Calculated properties

CsBrF6 (space group R-3)
functional: r²SCAN
remark: doubtful
hole mass (harmonic mean over directions): 4.120 m_e

Al2 Cu1 Ti1 (space group P1, no. 1), neutral Cu vacancy, 36-atom cell
functional: HSE
density of states within about 0.4 eV of the Fermi level: 0.516 states/eV per atom

Cr1 V5 (space group P63/mmc, no. 194), neutral vanadium vacancy (12-fold site), 36-atom cell
functional: HSE
density of states within about 0.4 eV of the Fermi level: 0.480 states/eV per atom

Al1 In1 P1 Sb1 (space group P2221, no. 17), As incorporated on the Sb sublattice, 6.25% As
functional: HSE
calculated widest gap near the Fermi level: 0.981 eV
calculated gap between filled and empty levels: 0.981 eV

O1 Sc3 (space group R-3c, no. 167)
functional: GGA-PBEsol
elastic constant C33: 179.9 GPa
elastic constant C44: 57.95 GPa
Poisson's ratio (Hill average): 0.267
longitudinal speed of sound in a polycrystal: 6.662 km/s
transverse speed of sound in a polycrystal: 3.758 km/s
elastic Debye temperature: 482.4 K

Ga1 In8 Pt3 (space group Pm-3m, no. 221), (111) surface, 3.7 Å film
functional: GGA-PBEsol
remark: doubtful
density of states within about 0.2 eV of the Fermi level: 0.600 states/eV per atom

glaserite-type K3YV2O8, Cl incorporated on the O sublattice (2-fold site), 4.17% Cl
functional: HSE
calculated gap between filled and empty levels: 2.923 eV
net spin moment of the cell: 1 μB
largest spin moment on one atom: 0.911 μB

Cr1 Fe4 Ir1 (space group F-43m, no. 216), neutral O at an interstitial site, 24-atom cell, from the pure elements
functional: r²SCAN
remark: doubtful: it includes the strain energy of another functional's geometry
formation energy: -0.50 eV